Computed values

| compound | space group | system | measured | method | remark | result |
|---|---|---|---|---|---|---|
| Bi2Se3 (bismuth selenide) | P2_1/m, monoclinic | under biaxial strain of -4.5% in the (100) plane | - | r2SCAN | - | maximum first-shell bond length around bismuth 3.185 Å; lattice strain perpendicular to the (100) planes 6.021 % |
| Sr3VPO8 | R3m, rhombohedral | at 2.5 GPa | - | HSE06 | - | relative volume change -2.662 % |
| LaRuCuB2 (lanthanum ruthenium copper boride) | I-4m2, tetragonal | - | - | HSE12s | - | theoretical band gap 0.0 eV |
| ZrNb2TaS8 (zirconium niobium tantalum sulfide) | P3m1, trigonal | - | - | HSE06+D3(BJ) | - | average volume per atom 19 Å^3/atom |
| intermetallic Sc2Li | P2_1/m, monoclinic | - | - | SevenNet-l3i5 (machine-learned potential) | - | average volume per atom 23 Å^3/atom |
| Cs2PbCl4Br2 | I4/mmm, tetragonal | - | - | PBEsol | - | single-crystal elastic constant C33 15.55 GPa; single-crystal elastic constant C44 7.54 GPa; Poisson's ratio (Voigt–Reuss–Hill average) 0.274; polycrystalline longitudinal sound velocity 2.082 km/s; transverse acoustic velocity v_T in polycrystalline form 1.162 km/s; Debye temperature Θ_D from the average sound velocity 120.2 K |
| MgCdSSe | P3m1, trigonal | at 8 GPa | - | PBEsol | - | theoretical band gap 1.7 eV |
| Al2In2NP2As | Pm | - | - | LDA | - | ΔH_f -0.5 eV per atom |
| Mg2Sc3TiC2Sn2 | Fmmm, orthorhombic | - | - | LDA | doubtful: it includes the strain energy of another functional's geometry | ΔH_f -0.6 eV per atom |
| Cs2SrMnBr6 (cesium strontium manganese bromide) | P-3m1, trigonal | - | - | r2SCAN+rVV10 | - | electron effective mass 1.65 m_e |
| Ge3SiO8 | R-3, rhombohedral | - | - | r2SCAN | - | ΔH_f -1.8 eV per atom |
| Ca2PtSe (calcium platinum selenide) | R-3m, rhombohedral | - | - | PBEsol | - | electron effective mass 0.17 m_e |
| intermetallic BaZn2Al | R-3m, rhombohedral | - | - | PET-MAD-S 1.6 (machine-learned potential) | - | Voigt–Reuss–Hill shear modulus 23.81 GPa; modulus of elasticity (Hill average) 60.49 GPa; single-crystal elastic constant C11 89.49 GPa; single-crystal elastic constant C12 29.12 GPa; single-crystal elastic constant C13 23.51 GPa; single-crystal elastic constant C33 68.19 GPa |
| Hf3SSe4Te | P3m1, trigonal | -1% [11-20] uniaxial strain | - | HSE06+D3(BJ) | - | theoretical band gap 0.0 eV |
| Li2O (lithium oxide) | Fm-3m, cubic | under biaxial strain of -3% in the (110) plane | unstrained Li2O (Fm-3m): band gap = 8.0 eV (single crystal) | MN15-L | - | theoretical band gap 5.4 eV |
| TaS2 (tantalum disulfide) | R-3m, rhombohedral | [11-20]–[1-100] shear strain: +4.5% | - | HSE06+D3(BJ) | - | theoretical band gap 0.0 eV |
| intermetallic RhCu2 | P-3m1, trigonal | - | - | PET-MAD-S 1.6 (machine-learned potential) | - | lowest zone-center optical phonon frequency (negative if imaginary) 95.83 cm^-1 |
| In2GaAlSb3As | P1, triclinic | under biaxial strain of -2% in the (001) plane | - | LDA | - | average volume per atom 29 Å^3/atom |
| intermetallic WIr4Al3 | P4/mmm, tetragonal | - | - | PET-OMat-S (machine-learned potential) | - | lowest zone-center optical phonon frequency (negative if imaginary) 69.55 cm^-1 |
| intermetallic Ta3W2Ti | P3m1, trigonal | - | - | HSE06 | doubtful: it includes the strain energy of another functional's geometry | ΔH_f 0.0 eV per atom |
| Ba2WMoO8 | I-4 | - | - | MGGAC | doubtful | electron effective mass 2.27 m_e |
| InAl4N5 (indium aluminum nitride) | R-3m, rhombohedral | +1.6% biaxial strain in (0001), no Poisson relaxation | - | r2SCAN | - | strain energy E_s 9.508 meV/atom; half-trace of the in-plane stress tensor (compression negative) 10.19 GPa |
| RhB2 (rhodium boride) | Pmmn, orthorhombic | - | - | r2SCAN | - | ΔH_f -0.1 eV per atom |
| FrAu3S2 (francium gold sulfide) | P-3m1, trigonal | - | - | PBEsol | - | bulk modulus B 12 GPa |
| Ti2Pd2GeSi | R3m, rhombohedral | - | - | PBEsol | - | electron effective mass 1.13 m_e |
| intermetallic ScCuPb | F-43m, cubic | - | - | PET-MAD-S 1.6 (machine-learned potential) | - | ΔH_f -0.4 eV per atom |
| Rb2Li2CaZnSe4 | C222 | +3.38% shear strain between [010] and [001] | - | PBEsol | - | static ε_r 11 |
| GeSSe | P21/c | - | - | rVV10 | doubtful | hole effective mass m_h* harmonically averaged over directions 0.632 m_e |
| Ca3MgSe4 (calcium magnesium selenide) | Pm-3m, cubic | - | - | LDA | - | hole effective mass m_h* harmonically averaged over directions 0.309 m_e; maximum zone-centre phonon frequency ω_max of the modelled cell 228.3 cm^-1 |
| MgCdZn2S3Se | Cm, monoclinic | - | - | PBEsol | - | static ε_r 9 |
| Ni4GeSi | P4/mmm, tetragonal | - | - | HSE06 | - | lowest zone-center optical phonon frequency (negative if imaginary) 142.7 cm^-1 |
| SrAg2S2 | I41/amd | -1% uniaxial strain along [110] | - | r2SCAN | - | theoretical band gap 2.4 eV |